DFT results

## BeInAlSe4 in I-4
mBEEF results
formation energy: -0.82 eV/atom